amorphous-phase InGaZnO4, O atom (neighbours Ga at 1.85 Å (which has 3 O), Zn at 2.01 Å (4 O), Zn at 2.04 Å (4 O), Zn at 2.12 Å (5 O); 3.21 Å from the defect) at an O vacancy (charge +1; the missing O was bonded to 2 In, 1 Ga and 1 Zn; nearest metals Ga at 1.7 Å, In at 2.4 Å, Zn at 2.6 Å, In at 2.8 Å and Zn at 3.2 Å)
functional: LAK on r2SCAN geometries
remark: not checked against measurements; a learned potential made the glass; this form is never the stable one in HSE06
isotropic ¹⁷O hyperfine constant a_iso: -47.5 MHz
principal ¹⁷O hyperfine coupling constant of smallest magnitude: -38.7 MHz
intermediate-magnitude principal component of the oxygen-17 hyperfine interaction: -38.9 MHz
oxygen-17 principal hyperfine parameter A of largest magnitude: -65.0 MHz